Calculated properties

crystal	symmetry	case	theory	remark	isotropic hyperfine constant a(²⁹Si) [MHz]	anisotropic ²⁹Si hyperfine constant b (A∥ = a + 2b) [MHz]
diamond cubic Si	Fd-3m	In on Si's site next to interstitial O, charge 0, spin 1/2, about Cs symmetry, nucleus: Si with 1 O at 1.64 Å and 3 Si at 2.33 to 2.35 Å, 3.18 Å from the atom with the most spin	PBEsol on HSE06 geometries	the isotropic part lacks core polarization	-16.2	-1.85